Computed values

CaMg₄Sn₃ (space group P4/mmm) / r²SCAN / theoretical density: 3.86 g cm⁻³
Rb₃U₃Ge₂O₁₃ (space group P-62c) / r²SCAN+U / theoretical density: 6.19 g cm⁻³
BaLaAgSeS₂ (space group Cmcm) / r²SCAN+rVV10 (remark: elastically unstable) / theoretical density: 5.36 g cm⁻³
Ba₃GaAs (space group C2/m) / r²SCAN+rVV10 (remark: elastically unstable) / theoretical density: 4.94 g cm⁻³
MnCo4Sn6 (space group Cm) / r²SCAN / theoretical density: 8.31 g cm⁻³
SrInTaO₅ (space group C2/c) / r²SCAN / theoretical density: 6.44 g cm⁻³
BaZn₄ (space group I4/mmm) / r²SCAN (remark: elastically unstable) / theoretical density: 6.02 g cm⁻³
Ba₂AuSn₃ (space group Fmmm) / r²SCAN / theoretical density: 6.77 g cm⁻³